{"formula": "Mg₁₁Ba₂Tl₂Sb₂F₃₄", "sg": "P-1, No. 2", "case": "temperature: 300", "xc": "Boltzmann equation in PBEsol", "average phonon thermal conductivity at 300 K from Boltzmann transport with the PBEsol functional [W/m·K]": 1.14, "phonon thermal conductivity κph in the direction where it is lowest, from the Boltzmann equation with the PBEsol functional at 300 K [W/m·K]": 1.01, "lattice thermal conductivity anisotropy κ_max/κ_min at 300 K (PBEsol, BTE)": 1.24, "mean relative phonon linewidth at 300 K (BTE, PBEsol) [%]": 5.27, "ratio of off-diagonal to total phonon thermal conductivity at 300 K in a PBEsol BTE calculation [%]": 64.24}
{"formula": "CdAg₂GeS₄", "sg": "I-42m, No. 121", "case": "temperature: 300", "xc": "Boltzmann equation in PBEsol", "average phonon thermal conductivity at 300 K from Boltzmann transport with the PBEsol functional [W/m·K]": 0.83, "phonon thermal conductivity κph in the direction where it is lowest, from the Boltzmann equation with the PBEsol functional at 300 K [W/m·K]": 0.75, "lattice thermal conductivity anisotropy κ_max/κ_min at 300 K (PBEsol, BTE)": 1.16, "mean relative phonon linewidth at 300 K (BTE, PBEsol) [%]": 4.38, "ratio of off-diagonal to total phonon thermal conductivity at 300 K in a PBEsol BTE calculation [%]": 16.12}